With PET-MAD-S 1.6 (machine-learned potential), we obtain for Sn2GeSi (P-4m2) a min. optical phonon freq. at Γ (imag. as negative) of 53.78 cm^-1.
With r2SCAN meta-GGA, we obtain for SnZnO2 (I-42d) an E_f of -1.2 eV per atom.